formula, space group, functional, remark, energy of formation [eV/atom]
Mg4Rh8Al3Si, Pm-3m, MACE-MPA-0 (machine-learned potential), -, -0.84
Ni6Cu2SnPb11, Pm, r2SCAN, -, 0.10
AgSbSe3, C2/m, r2SCAN+SOC, doubtful: it includes the strain energy of another functional's geometry, -0.14
WNiGe (tungsten nickel germanide), Pnma, WC, doubtful: it includes the strain energy of another functional's geometry, -0.04